{"compound": "Cd1 Cl6 Cs2 Sr1", "space_group": "Fm-3m", "method": "mBEEF", "E_form [eV/atom]": -2.20}
{"compound": "Ti4NbV3Si4", "space_group": "I-42m", "method": "DFT-PBEsol", "density of states within about 0.4 eV of the Fermi energy [states/eV per atom]": 0.610, "elastic stiffness c11 [GPa]": 348.4, "elastic stiffness c12 [GPa]": 45.97, "elastic stiffness c13 [GPa]": 86.46, "elastic stiffness c33 [GPa]": 365.6, "elastic stiffness c44 [GPa]": 91.00}